Computed values

[r²SCAN+rVV10] orthorhombic Cd1 Mg2 S2 Se1 (Cmc2₁, orthorhombic): shear modulus = 17.8 GPa, elastic modulus = 48.3 GPa, Poisson's ratio = 0.36, ρ = 3.45 g/cm3, incompressibility K = 58.0 GPa, universal anisotropy = 0.12
[DFT (r2SCAN)] YWN3 (C2/c): shear modulus = 47.5 GPa, elastic modulus = 117 GPa, Poisson's ratio = 0.23, ρ = 6.90 g/cm3, incompressibility K = 57.6 GPa, universal anisotropy = 1.4
[DFT (r2SCAN)] Nb2Ni3Al (P63/mmc): shear modulus = 95.5 GPa, elastic modulus = 247 GPa, Poisson's ratio = 0.29, ρ = 8.06 g/cm3, incompressibility K = 197 GPa, universal anisotropy = 0.05
[DFT (r2SCAN)] hexagonal C2 Ti1 Y1 (P6₃/mmc, hexagonal): shear modulus = 126 GPa, elastic modulus = 305 GPa, Poisson's ratio = 0.21, ρ = 5.17 g/cm3, incompressibility K = 178 GPa, universal anisotropy = 0.03
[DFT (r2SCAN)] hexagonal B1 Pt3 Sr1 Zn1 (P6/mmm, hexagonal): shear modulus = 67.4 GPa, elastic modulus = 176 GPa, Poisson's ratio = 0.31, ρ = 12.7 g/cm3, incompressibility K = 151 GPa, universal anisotropy = 0.39
[DFT (r2SCAN)] Mg2NiIr3Si4 (P-4m2): shear modulus = 53.0 GPa, elastic modulus = 144 GPa, Poisson's ratio = 0.36, ρ = 8.74 g/cm3, incompressibility K = 167 GPa, universal anisotropy = 0.33
[DFT (r2SCAN)] Au3GaAl2 (P21/m): shear modulus = 41.3 GPa, elastic modulus = 110 GPa, Poisson's ratio = 0.34, ρ = 11.5 g/cm3, incompressibility K = 108 GPa, universal anisotropy = 1.5
[DFT (r2SCAN)] tetragonal In1 Sc1 Sr1 (P4/nmm, tetragonal): shear modulus = 21.6 GPa, elastic modulus = 54.1 GPa, Poisson's ratio = 0.25, ρ = 4.23 g/cm3, incompressibility K = 36.5 GPa, universal anisotropy = 0.54